HSE06 run on monoclinic HfO2 (space group P21/c), Se on O's site, on the O site with 3 Hf neighbours at a mean 2.08 Å, net spin 1 μB at charge +1 and 0 μB at charge 0 (remark: it has rearranged away from the named sites; one charge is never the lowest (negative U); the host also self-traps holes; from an extrapolated curve; such barriers missed their lab check, and real ones can be far lower) finished: classical hole capture barrier at charge 0 from the configuration coordinate diagram = 0.36 eV